HSE06 gives OH on Se's site in free-standing monolayer WSe2 (2H) under 2% biaxial compression (remark: not checked against measurements) a formation energy when neutral (from O2 gas, H2 gas and solid Se) of -0.13 eV. rev-vdW-DF2 predicts that an adatom of Ta on free-standing monolayer 2H-MoS2 (remark: the same atoms are lower as another defect; not checked against measurements) has a formation energy when neutral (from bcc Ta) of 4.81 eV.